First-principles data

compound, space group, system, functional, remark, result, measured
ordered WGe0.5Si1.5, Cm, +1% uniaxial strain along [001], r²SCAN+rVV10, -, density of states within about 0.2 eV of the Fermi level 0.083 states/eV per atom, -
Cs2MnSe2, Ibam, -, DFT (PBEsol), doubtful, hole mass (harmonic mean over directions) 1.338 m_e, -
InGa2Al3As6, Pm, +4.5% shear strain between [010] and [001], HSE06@PBE, -, calculated smallest direct gap 1.386 eV, -
PbZnSSe, P3m1, +3% uniaxial strain along [0001], DFT-LDA, -, lowest optical phonon at the zone centre (negative if imaginary) 13.26 cm⁻¹, -
AgSbOTe, P3m1, at 6 GPa, PBE+D3(BJ), -, change in volume -11.23 %, -
In2SSe2, P3m1, at 3 GPa, PBE+D3(BJ), -, volume 23 Å³/atom, -
magnesium cadmium vanadium oxide (MgCdV3O8), P63mc, -, PBE+U, -, largest spin moment on one atom 1.030 μB, -
cobalt platinum nickel silicide (CoPtNi2Si4), P21/m, -, GFN1-xTB (tight binding), doubtful: it relaxed to a cell whose proportions differ from the given one's by over 8%, shear modulus (Hill average) 43.12 GPa; Young's modulus (Hill average) 115.8 GPa; Poisson's ratio (Hill average) 0.343; longitudinal speed of sound in a polycrystal 5.013 km/s; transverse speed of sound in a polycrystal 2.449 km/s; elastic Debye temperature 340.1 K, -
3R-MoS2, R3m, -, DFT (PBE), doubtful: it includes the strain energy of another functional's geometry, formation energy -0.9 eV/atom, "MoS2 (P63/mmc): formation enthalpy = -276.1 kJ/mol (single crystal, 298 K)"
B20 CoSi, P213, -4.5% biaxial strain in the (001) plane, DFT (PBEsol), -, volume 10 Å³/atom, -
Na-Sn compound NaSn2, Fmmm, -, LAK, -, density of states within about 0.2 eV of the Fermi level 0.400 states/eV per atom; mean Fermi velocity 9.936 10⁵ m/s, -
Li2NbPO6, R3, -, SevenNet-l3i5 (machine-learned potential), -, lowest optical phonon at the zone centre (negative if imaginary) 166.6 cm⁻¹, -